Density: calculated and measured

### Ba2GdSbO6 double perovskite
| source | value | notes |
|---|---|---|
| experiment | 7.054 g/cm³ | - |
| PBEsol | 7.128 g/cm³ | calculated |
| r²SCAN | 7.04 g/cm³ | calculated |
| PBE | 6.835 g/cm³ | calculated |

### La2SiO4Se (Pbcm)
| source | value | notes |
|---|---|---|
| experiment | 5.813 g/cm³ | orthorhombic, single crystal, 111 K, calculated from X-ray cell |
| r²SCAN | 5.74 g/cm³ | calculated |
| r²SCAN+rVV10 | 5.81 g/cm³ | calculated |
| HSE06 | 5.77 g/cm³ | calculated |

### 1T-ZrTe2
| source | value | notes |
|---|---|---|
| experiment | 6.38 g/cm³ | - |
| optB86b-vdW | 6.45 g/cm³ | calculated |
| r²SCAN | 5.89 g/cm³ | calculated |
| rVV10 | 6.116 g/cm³ | calculated |
| r²SCAN+D4 | 6.08 g/cm³ | calculated |
| PBE | 5.96 g/cm³ | calculated |

### BN (P63/mmc)
| source | value | notes |
|---|---|---|
| experiment | 2.25 g/cm³ | graphite-like, crystal specific gravity |
| experiment | 2.27 g/cm³ | h-BN |
| HSE06 | 1.9 g/cm³ | calculated |
| r²SCAN | 2.21 g/cm³ | calculated |
| r²SCAN+D4 | 2.16 g/cm³ | calculated |
| rVV10 | 2.248 g/cm³ | calculated |
| r²SCAN+rVV10 | 2.17 g/cm³ | calculated |

### collinsite (Ca2Mg(PO4)2·2H2O)
| source | value | notes |
|---|---|---|
| experiment | 2.955 g/cm³ | collinsite, single crystal, calculated from X-ray cell |
| experiment | 2.99 g/cm³ | collinsite, single crystal, measured specific gravity, may contain some Fe |
| r²SCAN+rVV10 | 3.01 g/cm³ | calculated |
| PBEsol | 2.983 g/cm³ | calculated |
| r²SCAN | 2.97 g/cm³ | calculated |
| HSE06 | 2.94 g/cm³ | calculated |

### α-Bi2Ti4O11
| source | value | notes |
|---|---|---|
| experiment | 6.1 g/cm³ | single crystal, pycnometric |
| HSE06 | 6.26 g/cm³ | calculated |
| r²SCAN+U+rVV10 | 6.29 g/cm³ | calculated |
| r²SCAN+rVV10 | 6.32 g/cm³ | calculated |
| r²SCAN | 6.24 g/cm³ | calculated |
| r²SCANh | 6.29 g/cm³ | calculated |

### HoBe13 (Fm-3c)
| source | value | notes |
|---|---|---|
| experiment | 3.51 g/cm³ | X-ray density |
| r²SCAN | 3.57 g/cm³ | calculated |

### rhombohedral BiAlO3 (R3c)
| source | value | notes |
|---|---|---|
| experiment | 8.201 g/cm³ | perovskite, from unit-cell volume |
| rev-vdW-DF2 | 8.44 g/cm³ | calculated |
| PBE | 8.237 g/cm³ | calculated |
| HSE06 | 8.49 g/cm³ | calculated |
| r²SCAN | 8.47 g/cm³ | calculated |
| PBEsol | 8.573 g/cm³ | calculated |

### PbV2O6 (Pnma)
| source | value | notes |
|---|---|---|
| experiment | 5.88 g/cm³ | - |
| r²SCAN | 5.89 g/cm³ | calculated |
| PBEsol | 5.994 g/cm³ | calculated |

### Tl2Ge2Se5 (C2/c)
| source | value | notes |
|---|---|---|
| experiment | 6 g/cm³ | Tl4Ge4S10 type, X-ray density, X-ray diffraction |
| r²SCAN+rVV10 | 6.06 g/cm³ | calculated |
| HSEsol | 6.07 g/cm³ | calculated |

### Dy3CuSnSe7 (P63)
| source | value | notes |
|---|---|---|
| experiment | 7.1505 g/cm³ | hexagonal, calculated from lattice parameters |
| r²SCAN+rVV10 | 7.11 g/cm³ | calculated |
| r²SCAN | 6.97 g/cm³ | calculated |

### C40 VSi2 (P6422)
| source | value | notes |
|---|---|---|
| experiment | 4.71 g/cm³ | CrSi2 type, X-ray |
| experiment | 4.5 g/cm³ | hexagonal |
| PBEsol | 4.76 g/cm³ | calculated |
| r²SCAN+rVV10 | 4.77 g/cm³ | calculated |
| PBE | 4.641 g/cm³ | calculated |
| optB86b-vdW | 4.67 g/cm³ | calculated |
| r²SCAN | 4.747 g/cm³ | calculated |